low-density a-InGaZnO4 (ρ = 5.53 g/cm³), Zn atom (neighbours O at 1.96, 1.98, 2.01 and 2.02 Å; H at 1.73 Å; nearest metal Zn at 2.81 Å; 1.73 Å from the defect) at interstitial H (charge 0; as H on metal; nearest metals Zn at 1.7 Å, Zn at 1.8 Å, Ga at 2.6 Å, Ga at 3.3 Å and Zn at 3.3 Å)
functional: LAK on r²SCAN geometries
remark: a learned potential made the glass; the isotropic part lacks core polarization; this form is never the stable one in HSE06
⁶⁷Zn isotropic hf coupling: -59.8 MHz
⁶⁷Zn hyperfine tensor eigenvalue closest to zero: -38.9 MHz
principal value of A(⁶⁷Zn) with the second-largest magnitude: -60.9 MHz
⁶⁷Zn HFC tensor principal value of greatest magnitude: -79.5 MHz